DFT results

a shorted metal-ferroelectric-metal structure of Pca2_1 Hf0.5Zr0.5O2(111) with Ru(0001) as top and bottom electrodes (6 cation planes thick, ordered alloy, hcp Ru strained to fit the film, abrupt single-domain model, polarization counted from cubic fluorite, with W in place of all the outermost cations and 1 O added for each outermost cation at its top interface) was studied in spin-polarized r²SCAN+rVV10 on geometries relaxed without spin (remark: not checked against measurements), where its energy difference between the two polarisation directions (upward minus downward) equals -0.35 J/m2.
Within HSE06 on r²SCAN geometries, an O atom (bonded to 1 In, 1 Ga and 2 Zn at 1.93 to 2.11 Å) in non-crystalline In–Ga–Zn oxide with [In]:[Ga]:[Zn] = 5:1:3 (defect-free, quenched sample 3) (remark: such values missed their lab check; a learned potential made the glass) is found to have a ¹⁷O QCC (C_Q) of 3.35 MHz.
An O atom (bonded to 3 In and 1 Zn; 3.67 Å from the defect) at interstitial H (charge +1; as a hydroxyl; nearest metals In at 2.6 Å, In at 2.7 Å, In at 2.9 Å, In at 3.0 Å and In at 3.2 Å) in amorphous InZnO_x (In/Zn = 5/1) was studied in r2SCAN (remark: not checked against measurements; a learned potential made the glass; without the cell's charged background, about 0.2 eV higher per unit of positive charge; with the core hole its sign may differ), where its O 1s XPS binding energy shift (initial-state approximation) referenced to the mean of all O sites in the defect-free film equals 0.25 eV and its O 1s BE shift (initial state only, same atom, defective minus pristine) equals 0.39 eV.
Within scalar-relativistic CCSD(T), a pair of neutral Al and Bi atoms in vacuum (lowest electronic state found, head-on collision, by centre-of-mass energy) (remark: not checked against measurements) is found to have a closest-approach distance at 300 eV of 0.832 Å and a closest-approach distance at 1000 eV of 0.584 Å.
Within rev-vdW-DF2, the band of the symmetric Si-Cl stretch of Cl bonded to Si (mixed with the motion of the slab's own bonds; skeletal bend at Si bonded to three Cl and O; one mode per cell) at the reacting site after the step O-H* + SiCl4 → O-SiCl3* + HCl on hydroxylated α-Al2O3(0001) surface with 15.3 bridging OH groups per nm² (1.4 nm² cell) (remark: the product may have lower forms) is found to have a mean length of the bonds involved in the stretch of 2.078 Å.
gaseous [ZnMe(NEtMe)]2 was studied in PBE0-D3(BJ), where its μ equals 0.06 D, its energy of the highest occupied molecular orbital equals -6.04 eV, its calculated HOMO–LUMO gap equals 5.71 eV, its ZPVE equals 765.3 kJ mol⁻¹, its entropy at 298 K and standard pressure equals 612 J/(mol K) and its calculated harmonic wavenumber of the strongest IR absorption band equals 2975 cm⁻¹.
SiCl2SiCl3 adsorbed on Si-terminated ZrSi2(021) (axes c < a < b) was studied in rev-vdW-DF2, where its net Bader charge of the adsorbate equals -0.56 e, its work function change upon adsorption at one adsorbate per 0.92 nm² equals 0.09 eV and its highest adsorbate normal-mode frequency (harmonic approximation) equals 550 cm⁻¹.
Within r²SCAN-D4//ωB97X-D3(BJ), the reactant complex of the gas-phase ligand exchange SnCl4 + Al(C2H5)3 → Sn(C2H5)Cl3 + Al(C2H5)2Cl (singlet) (remark: not checked against measurements) is found to have an enthalpy relative to the separated reactants at 298 K of -22.8 kJ mol⁻¹.
Within r²SCAN+rVV10, the reaction Zn(OCH3)* + F* → Zn vacancy + ZnF(OCH3)(g) at a top Zn atom (originally bonded to 5 F) on ZnF2 (110) (1.65 nm² cell) (remark: not checked against measurements) is found to have an E_des(etch product) of 4.36 eV.
Within PBEsol, the band of the C-C stretch of CH3 bonded to C (mixed with the rock of CH3 bonded to C; one mode per cell) at the reacting site after the step N-H* + Hf(NEtMe)4 → N-Hf(NEtMe)3* + HNEtMe on AlN(10-10) fully covered with Al–NH2 and N–H groups (one adsorbate per top-layer Al or N) (0.9 nm² cell) (remark: not checked against measurements; the product may have lower forms; rough, from few k-points) is found to have an IR intensity per cell summed over both in-plane directions of 2.7 km/mol.
intact Si–O bond near the amorphous SiO2/amorphous InGaZnO4 interface (0.1 Å into the amorphous InGaZnO4 from interface 2, total charge 0, reaction: Si-O + H2 → Si-H + H-O) was studied in r²SCAN+rVV10 (remark: one path at one site in one model; an end point may not be fully relaxed; the path dips below its start; not checked against measurements), where its initial-state energy on the reaction path, measured from the bare neutral site and isolated H2 equals 0.15 eV.
Within LAK + Boltzmann transport with a constant mean free path, CuNbTe2 (space group P2_1/m) (r2SCAN structure, axes b < a < c) (remark: the same calculation in r2SCAN missed its lab check; so anisotropic that a polycrystal's value can lie far from the mean) is found to have a directional mean of the ordinary Hall coefficient for ω_cτ ≪ 1 at 295 K (R_H < 0 for electrons) of 2.60 ×10⁻¹⁰ m³/C.